Calculated properties

Compound & Space group & System & Method & Remark & Result \\
\hline
the reaction H2O* → OH* + H* on Mo(110) precovered with 2.3 acac per nm² & - & 1.75 nm² cell, acac: acetylacetonate & optB88-vdW//rev-vdW-DF2 & not checked against measurements; the layer rearranges into a lower form than its reference; the layer has a lower arrangement that the search missed & reaction energy (each species adsorbed separately) -0.96 eV \\
conversion of aqueous [Ce(C$_4$H$_4$O$_6$)(H$_2$O)$_6$]²⁺ to [Ce(C$_4$H$_4$O$_6$)(OH)(H$_2$O)$_4$]⁺ and H⁺ accompanied by loss of one H$_2$O & - & ligand, in any protonation state: L-tartrate & PBE0-D3(BJ)/SMD//B3LYP-D4 with no outer waters and a literature proton hydration energy & the same calculation in ωB97M-V/SMD missed its lab check; the method's mean absolute error on like measurements is 4.1 log units & pKa at 25 °C -0.7 \\
Si vacancy near the SiO$_2$/Si$_{0.75}$Ge$_{0.25}$(110) interface (Si$_{0.75}$Ge$_{0.25}$ strained to Si) & - & 4.7 Å into the Si0.75Ge0.25 from interface 1, at a site bonded to 1 Ge + 3 Si & HSE06 & one site in one model & net spin moment (charge state -2) 0.00 μB; shortest distance across the vacancy, Si-Si (charge state -2) 2.74 Å \\
oxygen vacancy (V_O) close to the interface between amorphous ZrO$_2$ and amorphous SiO$_2$ & - & 4.1 Å into the amorphous SiO2 from interface 2, at a site bonded to 2 Si & HSE06 & one site in one model; not converged with the cell's size; this method missed its lab check; includes rebonding & mass-weighted displacement ΔQ between the charge states (+2/0) 15.4 amu^½ Å \\
α-cristobalite SiO$_2$(101) with 4.9 single Si-OH groups per nm² & - & etch step (*O)3Si(OH) + HF(g) + NH3(g) → (*O)2SiF(OH) + *OH + NH3(g) (HF breaking the Si-O back bond, with NH3 as the proton's relay), 1.63 nm² cell & rev-vdW-DF2//r²SCAN+rVV10 & not checked against measurements; a better way to the gas may need less; the product is barely a minimum & desorption energy of the gaseous product 0.61 eV \\
baddeleyite-type HfO$_2$ & - & In-S pair (In$_{\mathrm{Hf}}$–S$_{\mathrm{O}}$), in its lowest form at each charge & DD-r²SCAN & not checked against measurements & transition level above valence band (+1/-1) 2.57 eV; pressure coefficient of the transition level's height above the valence band (+1/-1) -1 meV/GPa; pressure coefficient of the transition level's depth below the conduction band (+1/-1) 9 meV/GPa \\
fluorinated rutile SnO$_2$(110) (4.7 nm⁻² terminal F, 4.7 nm⁻² bridging F) & - & etch step *SnF2 + HCl(g) → *SnF2-Cl + H (on 1 O) (HCl splitting its H-Cl bond), at a site with one Sn that starts bonded to O at 2.02, O at 2.02, O at 2.03, O at 2.03, F at 2.08 and F at 2.08 Å, 1.29 nm² cell & r²SCAN+rVV10 & not checked against measurements; may be too low, as electrons may enter the slab's coarsely sampled conduction band; sensitive to the slab's thickness & adsorption energy before reaction (negative if bound) -0.34 eV \\
bare Ir(111) & - & C atom (in C7H9; bonded to 2 H and 2 C) of the adsorbed product of the step Ru(EtCp)2 → Ru(EtCp)* + EtCp*, coverage 0.98 per nm² & r²SCAN ΔSCF on r²SCAN+rVV10 geometries & not checked against measurements; the product may have lower forms & core-level C 1s binding-energy shift (relative to C bonded to 2 H and 2 C in gaseous Ru(EtCp)2, after adding the adsorbate-free surface's work function) -0.21 eV; initial-state part of the C 1s shift (relative to C bonded to 2 H and 2 C in gaseous Ru(EtCp)2, after adding the adsorbate-free surface's work function) 1.84 eV; final-state (screening) part of the C 1s shift (relative to C bonded to 2 H and 2 C in gaseous Ru(EtCp)2, after adding the adsorbate-free surface's work function) -2.05 eV \\
4H-SiC & P6$_3$mc, hexagonal & defect pair of Si on the C site and a vanadium-on-Si substitution, 4H polytype, charge 0, spin 1/2, on the quasi-cubic site of C and the quasi-cubic site of Si, about C1 symmetry, nucleus: C with 3 Si at 1.85 to 1.86 Å and 1 V at 1.97 Å, 1.97 Å from the atom with the most spin & HSE06 & - & isotropic ¹³C hyperfine coupling a -14.5 MHz; axial ¹³C hyperfine coupling b (A∥ = a + 2b) 2.48 MHz; net spin on the atom (in its Voronoi cell) 0.003 electrons; net s spin on the atom (in its PAW sphere) -0.002 electrons; net p spin on the atom (in its PAW sphere) -0.007 electrons \\
surface reaction Cu(hfac)(cod)* -> Cu(cyclo[CH$_2$CH$_2$CHCHCH$_2$CHCHCH])(hfac)* + H* over the Al-terminated (001) surface of θ-phase CuAl$_2$ precovered with 1.6 CH$_3$CH(CH$_2$)CH$_3$ per nm² & - & 1.83 nm² cell, cod: 1,5-cyclooctadiene, hfac: hexafluoroacetylacetonate & harmonic transition-state theory on RPBE//rev-vdW-DF2 & the surface itself rearranges; an adsorbed state may be short-lived; it may split as it lands; the layer has a lower arrangement that the search missed; may be too fast, as any rise to the separated fragments isn't counted & log10 of the forward rate constant in s⁻¹ (200 °C) 1.3; log10 of the forward rate constant in s⁻¹ (300 °C) 3.4; log10 of the forward rate constant in s⁻¹ (400 °C) 4.9 \\
the aqueous cleavage of the Si-O bond of Si(OSiH3)F2-OSiH3 (a cluster model of SiO2) by OH⁻ & - & 6 further explicit waters, etchant at 1 mol/L, associative path & ωB97M-V/SMD//B3LYP-D4 & this method missed its lab check & electronic energy of the reactant complex relative to the separated reactants -32.3 kJ/mol; electronic energy of the first transition state relative to the separated reactants (Si-O forms and H transfer) -27.5 kJ/mol; electronic energy of the first intermediate relative to the separated reactants (adduct) -132.0 kJ/mol; electronic energy of the second transition state relative to the separated reactants (Si-O forms) -95.4 kJ/mol; electronic energy of the second intermediate relative to the separated reactants (adduct) -101.4 kJ/mol; electronic energy of the third transition state relative to the separated reactants (2 H transfers) -65.3 kJ/mol \\
amorphous ternary oxide containing indium and gallium in a mole ratio of 1 to 5 & - & Ga atom (neighbours O at 1.78, 1.85, 1.91 and 1.96 Å; nearest metal In at 3.10 Å; 1.64 Å from the defect) at an O vacancy (charge +2; the missing O was bonded to 3 Ga; nearest metals Ga at 1.6 Å, Ga at 2.4 Å, Ga at 3.1 Å, In at 3.3 Å and Ga at 3.6 Å) & HSE06 on r²SCAN geometries & such values missed their lab check; a learned potential made the glass; includes a lasting rearrangement of the glass & quadrupole coupling C_Q of ⁷¹Ga 35.0 MHz; field-gradient asymmetry η 0.72 \\
amorphous Si3N4 with 4.3 F and 4.3 NH per nm² & - & W atom (bonded to 6 F, and to N of the surface) of intact adsorbed WF6, coverage 0.86 per nm² & PBEsol ΔSCF on r²SCAN+rVV10 geometries & its lab check passed, but had no case like this; one small patch, and a learned potential made the glass; the surface is metastable, as it has a lower form; its calibration, in a metal, may not carry over; at best metastable, as a reacted form is lower; less sure, as electrons probably drifted into a level that the hole pulls down; functionals disagree widely; less sure for a transition metal in a compound & core-level W 4f7/2 binding energy (from the vacuum level of the adsorbate-free surface, calibrated to one measured line) 42.11 eV \\
O-site N with added H close to the a-Al$_2$O$_3$/a-InGaZnO$_4$ interface & - & 6.5 Å into the amorphous InGaZnO4 from interface 1 & HSE06 & one site in one model; a metastable level; the glass itself may hold the carrier; the passivant doesn't stay bonded at the defect; includes a wider rearrangement of the stack; this method missed its lab check & transition level above valence band of amorphous InGaZnO4 (+3/+2) 2.42 eV \\
CH$_3$C(CH$_2$)$_2$NH$_2$(ads) → CH$_3$C(CH)(CH$_2$)NH$_2$(ads) + H(ads) on the Pt(111) surface & - & - & harmonic transition-state theory on rev-vdW-DF2 & this method missed its lab check on barriers & log10 of the forward rate constant in s⁻¹ (200 °C) 0.7; log10 of the forward rate constant in s⁻¹ (300 °C) 2.9; log10 of the forward rate constant in s⁻¹ (400 °C) 4.4; log10 of the backward rate constant in s⁻¹ (300 °C, per site at unit coverages) 7.3 \\
initially bare GaN(10-10), after adsorbing 6.1 H per nm² & - & reaction H(g) → H(surface), 0.99 nm² cell & HSE06//r²SCAN+rVV10 & not checked against measurements & mean reaction energy (from zero up to this coverage) -3.23 eV \\
anatase (TiO$_2$) & - & Ni-on-Ti substitution (Ni$_{\mathrm{Ti}}$), charge +2, spin 1, about C2 symmetry, nucleus: O with 1 Ni at 1.84 Å and 2 Ti at 2.16 to 2.37 Å, with the most spin, mean of 2 alike & DD-PBE0 on HSE06 geometries & a lower, rearranged state exists & isotropic ¹⁷O hyperfine coupling a -25.6 MHz; axial ¹⁷O hyperfine coupling b (A∥ = a + 2b) -63.9 MHz; quadrupole coupling eQVzz/h of ¹⁷O -12.1 MHz; net spin on the atom (in its Voronoi cell) 0.892 electrons \\
hydroxylated m-ZrO$_2$($\bar{1}$11) at a bridging OH coverage of 4.5 nm⁻² & - & N atom (bonded to 2 C and Zr; one of 2 alike) of intact adsorbed Zr(NEtMe)4, coverage 0.75 per nm² & HSE06 ΔSCF on r²SCAN+rVV10 geometries & its lab check passed, but had no case like this; a bond of the surface opens & core-level N 1s binding energy (from the vacuum level of the adsorbate-free surface, calibrated to one measured line) 402.15 eV \\
isolated Ga adatom on Au(111) & - & - & transition-state theory on PBEsol with r²SCAN+rVV10's prefactor & the same calculation in r2SCAN+rVV10 missed its lab check on barriers; only a scale, as the barrier is under 3 kT & rate per path of hopping in the easiest direction (250 °C) 2e+11 s⁻¹; rate per path of hopping in the easiest direction (400 °C) 3.2e+11 s⁻¹ \\
third intermediate in the aqueous cleavage of the Si-O bond of SiF3-OH by water (helped by H3PO4) & - & 3 further explicit waters, etchant at 1 mol/L, associative path; at this point: adduct & B3LYP-D4/C-PCM & - & Si-O distance (bond to the leaving group) 1.827 Å \\
reactant complex of the gas-phase protolysis Co(tmeda)Cl2 + (CH3)3CNH2 → Co((CH3)3CNH)(tmeda)Cl + HCl & - & quartet; tmeda: tetramethylethylenediamine & ωB97X-D3(BJ) & - & Co-Cl distance (bond that the reaction breaks) 2.32 Å; Co-Cl Mayer bond order (bond that the reaction breaks) 0.71; H-N distance (bond that the reaction breaks) 1.02 Å; H-N Mayer bond order (bond that the reaction breaks) 0.92; Co-N distance (bond that the reaction forms) 2.19 Å; Co-N Mayer bond order (bond that the reaction forms) 0.38 \\
the reaction dmap* → CH3N(CH3)CH2C(CH3)O* + H* on Al-terminated NiAl(100) & - & dmap: 1-dimethylamino-2-propoxide & RPBE//rev-vdW-DF2 & the barrier may be too low, as DFT didn't follow the whole path & activation barrier from the adsorbed reactant 0.95 eV \\
interstitial O near the interface of amorphous HfO2 on amorphous InGaZn4O7 & - & 0.5 Å into the amorphous InGaZn4O7 from interface 1, bonded to 2 O at charge +2, bonded to 2 Hf + 1 Zn at charge -2 & HSE06 & one site in one model; its depth differs with its charge; this method missed its lab check & isotropic O-17 hyperfine coupling of the atom with the most spin (charge state +1) -57.7 MHz \\
CHCHCHC adsorbed on RuAl(110) exposing both Al and Ru atoms & - & - & RPBE//rev-vdW-DF2 & the same calculation in rev-vdW-DF2 missed its lab check & formation energy (against CH4(g) and H2(g)) 5.27 eV \\